Computed values

Q: What does r2SCAN+rVV10 give for H2 adsorbed on amorphous Si3N4 with 4.3 NH2 and 4.3 NH per nm², carrying the product of N-H* + Ru(cymene)(chd) → N-Ru(cymene)(chd·H)* (1.16 nm² periodic slab model) (remark: one patch of a glass that a learned potential made; the reference surface relaxed to a lower form; the slab has a lower form)?
A: The minimum H(molecule)–N(surface) distance is 2.53 Å and the Q$_{Bader}$(adsorbate) is -0.01 e.